Calculated properties

| formula | space group | system | theory | remark | energy per atom referenced to the R-3m structure [meV/atom] |
|---|---|---|---|---|---|
| orthorhombic Bi2Se2Te | Immm, orthorhombic | - | TM | doubtful: it includes the strain energy of another functional's geometry | 66.66 |
| BSe | Fmm2 | - | RPA@r2SCAN | - | 19.67 |
| rhombohedral SiP (silicon phosphide) | R3m, rhombohedral | - | HSE06+D3(BJ) | doubtful: it includes the strain energy of another functional's geometry | 0.85 |
| hexagonal Y2C (diyttrium carbide) | P63/mmc, hexagonal | - | HISS | doubtful: it includes the strain energy of another functional's geometry | 40.83 |
| tetragonal ordered BaSe0.5Te0.5 | P4/mmm, tetragonal | - | MS0 | - | 23.69 |
| hexagonal AgAlO2 (silver aluminate) | P63/mmc, hexagonal | - | RPA@r2SCAN | - | -1.04 |
| orthorhombic CaMgS2 | Cmcm, orthorhombic | - | DFT-LDA | - | 82.44 |
| β-sodium azide | - | initial symmetry R3m | optPBE-vdW | - | 0.01 |